Computed values

Within MS-B86bl, Al2In3N4As [No. 160] (under biaxial strain of -3% in the (10-10) plane) is found to have an electronic DOS in a window of about ±0.2 eV centered on the Fermi energy of 0.053 states/eV per atom.
Sc2TmO4I [No. 123] was studied in DFT (r2SCAN), where its electronic DOS in a window of about ±0.2 eV centered on the Fermi energy equals 0.629 states/eV per atom, its spin polarization ratio near the Fermi energy equals -100 % and its largest single-site spin moment (m_max) equals 1.916 μB.
Zr2S [No. 194] (uniaxial strain ε = +1.5% along [0001]) was studied in r²SCAN+SOC, where its electronic DOS in a window of about ±0.2 eV centered on the Fermi energy equals 0.432 states/eV per atom, its E_strain equals 3.201 meV/atom and its uniaxial stress (tension positive) equals 3.231 GPa.
Within hybrid DFT (HSE06), AuPd4La [No. 65] (at the lattice parameters of LaPd4Cu) is found to have an electronic DOS in a window of about ±0.2 eV centered on the Fermi energy of 0.223 states/eV per atom.
Within hybrid DFT (HSE06), ZnMgSi [No. 189] is found to have an electronic DOS in a window of about ±0.2 eV centered on the Fermi energy of 0.247 states/eV per atom.
Al6CuAg [No. 123] was studied in DFT (r2SCAN), where its electronic DOS in a window of about ±0.2 eV centered on the Fermi energy equals 0.348 states/eV per atom.
ordered Sn0.5Ge0.5 [No. 164] ((0001) biaxial strain, ε∥ = +1.6%, ε⊥ = 0) was studied in BEEF-vdW, where its electronic DOS in a window of about ±0.2 eV centered on the Fermi energy equals 0.236 states/eV per atom, its mean carrier speed at the Fermi energy equals 3.581 10⁵ m/s, its E_strain equals 4.391 meV/atom and its average in-plane normal stress (+ tensile, − compressive) equals 1.375 GPa.
SnInCu [No. 166] was studied in GAM, where its electronic DOS in a window of about ±0.2 eV centered on the Fermi energy equals 0.414 states/eV per atom.
InNi4Y [No. 216] was studied in DFT-PBEsol, where its electronic DOS in a window of about ±0.2 eV centered on the Fermi energy equals 0.695 states/eV per atom, its G_VRH equals 61.16 GPa, its modulus of elasticity (Hill average) equals 161.8 GPa, its elastic stiffness coefficient c11 equals 215.9 GPa, its elastic stiffness coefficient c12 equals 120.0 GPa and its elastic stiffness coefficient c44 equals 71.94 GPa.
Within AM05, A15 vanadium-gallium [No. 223] (at the lattice parameters of V3Al) is found to have an electronic DOS in a window of about ±0.2 eV centered on the Fermi energy of 1.835 states/eV per atom and a spin polarization ratio near the Fermi energy of -2.11 %.
Experiment gives unstrained Ni (fcc, Fm-3m) an ordered moment of 0.6 μB (for Ni, 0 K, neutron diffraction). hcp Ni [P63/mmc] (+4.5% shear strain between [1-100] and [11-20]) was studied in DFT (LDA), where its electronic DOS in a window of about ±0.2 eV centered on the Fermi energy equals 1.980 states/eV per atom, its mean carrier speed at the Fermi energy equals 1.995 10⁵ m/s, its spin polarization ratio near the Fermi energy equals -81.96 %, its largest single-site spin moment (m_max) equals 0.637 μB, its E_strain equals 7.137 meV/atom and its τ_shear equals 4.883 GPa.
Within hybrid DFT (HSE06), Zr2C (dizirconium carbide) [No. 166] is found to have an electronic DOS in a window of about ±0.2 eV centered on the Fermi energy of 0.423 states/eV per atom and a mean carrier speed at the Fermi energy of 5.013 10⁵ m/s.